Simulation summary

crystal & space group & system & functional & remark & result & lab value \\
\hline
BaFCl & P4/nmm, no. 129 & - & PBE+D3 & - & direction-averaged hole mass m_h (harmonic mean) 1.732 m0 & - \\
WSeTe & - & isolated sheet, +3% equibiaxial in-plane strain & PET-OMat-S (machine-learned potential) & - & strain energy per atom 22.23 meV atom⁻¹; mean normal membrane stress (tension positive) 3.222 N/m & - \\
HfZrCaPbO₆ & F4̄3m, no. 216 & - & PBE & - & a 8.289 Å; volumetric mass density 7.150 g/cm3; average nearest-neighbor distance 2.239 Å & - \\
SnIn₂Cu₉ & P3̄m1, no. 164 & - & PET-OMat-S (machine-learned potential) & - & elastic constant C44 27.13 GPa; Poisson's ratio (Voigt–Reuss–Hill average) 0.366; longitudinal wave speed c_L in a polycrystal 4.110 km/s; polycrystalline shear wave velocity 1.891 km/s; Debye temperature from elastic wave velocities 261.0 K & - \\
rutile titanium dioxide & P4₂/mnm, no. 136 & (001) in-plane biaxial strain of +1.5% & r2SCAN & without LO-TO splitting & ω_max(Γ) 783 cm^-1 & unstrained TiO2 (rutile, P42/mnm): highest zone-centre phonon = 826 cm⁻¹ (B2g, highest Raman-active mode) \\
WSSe & R3m, no. 160 & - & r2SCAN+D3(BJ) & - & a 3.235 Å; lattice parameter c 19.08 Å; volumetric mass density 8.495 g/cm3; average nearest-neighbor distance 2.450 Å & - \\
cubic rhenium trioxide & Pm3̄m, no. 221 & +1% axial strain in the [001] direction & MACE-MPA-0 (machine-learned potential) & - & strain energy per atom 2.397 meV atom⁻¹; uniaxial stress σ (positive in tension) 5.562 GPa & - \\
Hf3W2Si3 & P63/mcm & - & optB88-vdW & - & average DOS within approximately ±0.4 eV of the Fermi level 0.499 states/eV per atom & - \\